Ti3VCo8Sn4 (Pm-3m) by MACE-MPA-0 (machine-learned potential) => formation energy from the elements -0.3 eV/atom
K8SnPbI12 (P2/m) by PBE (remark: doubtful: it includes the strain energy of another functional's geometry) => formation energy from the elements -1.3 eV/atom